Simulation summary

Crystal & Space group & Case & Functional & Remark & Result & lab value \\
\hline
Al1 N3 Sc2 & Immm, No. 71 & biaxially strained by +3% in the (001) plane, cell otherwise fixed & r²SCANh & - & theoretical minimum vertical band gap 2.848 eV & - \\
C7 Si6 Sn1 & R3m, No. 160 & (0001)-plane biaxial strain: -1% & PET-OMat-S (machine-learned potential) & - & strain-induced change in total energy 3.389 meV/atom; average in-plane normal stress (+ tensile, − compressive) -4.903 GPa & - \\
Al1 N2 Sc1 & P-3m1, No. 164 & (0001)-plane biaxial strain: +0.75% & PBEsol & - & frequency of the lowest Γ-point optical mode (negative values denote imaginary frequencies) 123.4 1/cm & - \\
S1 Se1 W1 & - & atomically thin sheet & HSE06@PBE & - & theoretical minimum vertical band gap 2.187 eV & - \\
ScNiO3 & R3 & - & revTPSS & doubtful: the cells may be in different spin or electronic states, so their differences needn't come from the stated change & maximum site-projected spin moment 1.051 Bohr magnetons & - \\
Ge1 Si13 & R3, No. 146 & - & GFN1-xTB (tight binding) & - & theoretical minimum vertical band gap 1.010 eV & - \\
Fe2AsBr & P-6m2 & spins alternating (10-10) planes & LDA & - & net magnetization 0.00 μB/atom & - \\
Mg2ZnO3 & C2/m & -2% biaxial strain in the (001) plane & PBE0@PBE & - & theoretical minimum vertical band gap 5.816 eV & - \\
La1 Lu1 O6 Y2 & Cm, No. 8 & - & PBE & doubtful & hole effective mass (harmonic mean over directions) 3.304 m₀ & - \\
indium phosphide (InP) & - & - & PBEsol & doubtful & direction-averaged optical dielectric constant 12.13; mean long-wavelength refractive index 3.483 & electronic permittivity 9.61 (zincblende, from oscillator fit, infrared reflectance), refractive index 3.37 \\
Ga4 Na1 & I4/mmm, No. 139 & (001)-plane biaxial strain: -2.4% & PBEsol & - & electronic DOS in a window of about ±0.2 eV centered on the Fermi energy 0.193 states/eV per atom; strain-induced change in total energy 7.824 meV/atom; average in-plane normal stress (+ tensile, − compressive) -2.732 GPa & - \\
B1 F4 Ga1 S1 & F-43m, No. 216 & - & PBE+SOC & doubtful & electronic DOS in a window of about ±0.2 eV centered on the Fermi energy 0.168 states/eV per atom & - \\